Computed values

PbPdPt2O6 (Cmmm) by r2SCAN => E_f -0.74 eV per atom
HfZrInAl (P4mm) by MS2 => N(E) within ~0.2 eV of E_F 0.696 states/eV per atom, average band velocity magnitude at E_F 4.054 10⁵ m/s
NaSr2AcTe4 (P2/m) by r2SCAN => E_f -1.84 eV per atom
NbTeSe4 (C2/c) by HSE06+D3(BJ) => N(E) within ~0.4 eV of E_F 0.348 states/eV per atom
La6As2SbBi3 (C2/m), at 6 GPa by r2SCAN => maximum distance from La to its first-shell neighbors 3.237 Å, volumetric strain -8.456 %
In2WSbO8 (Cmmm) by PET-MAD-S 1.6 (machine-learned potential) => lowest Γ-point phonon frequency excluding acoustic modes (imaginary reported as negative) 106.1 cm-1
SiGe (Amm2) by HSE06 => maximum distance from Si to its first-shell neighbors 2.412 Å
CsBaCO3F (P-6m2) by PBEsol (remark: without LO-TO splitting) => highest phonon wavenumber at q = 0 (without LO–TO splitting) 1405 cm-1
L1₂-ordered AgPt3, -1.6% uniaxial strain parallel to [001] by v2-sregTM => average band velocity magnitude at E_F 4.261 10⁵ m/s
YSi2TaS8 (I-4m2) by r2SCAN => volume 21.4 Å3/atom
B33 HfNi (Cmcm) by PBEsol (remark: without LO-TO splitting) => highest phonon wavenumber at q = 0 (without LO–TO splitting) 227 cm-1
LuNaPo2 (R-3m), +0.8% uniaxial strain parallel to [11-20] by r2SCAN => volume 33.2 Å3/atom
TaAlPb2O6 (Fm-3m), at 3 GPa by HSE06 => lowest Γ-point phonon frequency excluding acoustic modes (imaginary reported as negative) 32.80 cm-1
Cu2Ga2Se3Te (C2) by r2SCAN => volume 23.1 Å3/atom
YGe2NbO8 (I-4m2) by DD-RSH-CAM => calculated E_gap 5.87 eV
WS3 (Pmma) by r2SCAN => highest Gamma-point phonon wavenumber of the calculated cell 551.5 cm-1